Simulation summary

compound & space group & functional & result \\
\hline
Ti5In & P2/m & OFR2 & volume 17.5 Å³ per atom \\
SrHfPd2 & P4/mmm & r2SCAN & resistivity times mean free path, ρλ (in the basal plane) 13.50 10⁻¹⁶ Ω m²; resistivity times mean free path, ρλ (along c) 17.17 10⁻¹⁶ Ω m² \\